DFT results

HfNb2WN2 (hafnium niobium tungsten nitride) (P4mm, #99), point defect V(Hf)^×, 24-atom cell, from the pure elements | PBEsol | formation energy: 3.4 eV